First-principles data

formula  case  theory  remark  result
gaseous (SiMe2OMe)2O⁻  doublet, in loosely held pieces, anion of: 1,3-dimethoxytetramethyldisiloxane  ωB97X-D3(BJ)  the ion is at best metastable  least positive Hirshfeld charge on one O atom -0.55 e; most positive Hirshfeld charge on one O atom -0.30 e; least positive Hirshfeld charge on one Si atom 0.39 e; most positive Hirshfeld charge on one Si atom 0.48 e; Hirshfeld spin population on each O atom 0.00; Hirshfeld spin population on each Si atom 0.00
gaseous (SiMe2OMe)2O⁺  doublet, rearranged, cation of: 1,3-dimethoxytetramethyldisiloxane  ωB97X-D3(BJ)  -  least positive Hirshfeld charge on one O atom -0.34 e; most positive Hirshfeld charge on one O atom -0.10 e; Hirshfeld charge on each Si atom 0.53 e; lowest Hirshfeld spin population on one O atom 0.00; highest Hirshfeld spin population on one O atom 0.21; Hirshfeld spin population on each Si atom 0.02
gaseous O2CH  name: the neutral radical of the formato ligand  ωB97X-D3(BJ)  -  least positive Hirshfeld charge on one O atom -0.24 e; most positive Hirshfeld charge on one O atom -0.07 e; Hirshfeld charge on the CH group 0.31 e; lowest Hirshfeld spin population on one O atom 0.07; highest Hirshfeld spin population on one O atom 0.72; Hirshfeld spin population on the CH group 0.21
gaseous PGMEA⁺  doublet, rearranged, cation of: 1-methoxy-2-propyl acetate  ωB97X-D3(BJ)  -  least positive Hirshfeld charge on one O atom -0.11 e; most positive Hirshfeld charge on one O atom -0.07 e; lowest Hirshfeld spin population on one O atom 0.00; highest Hirshfeld spin population on one O atom 0.17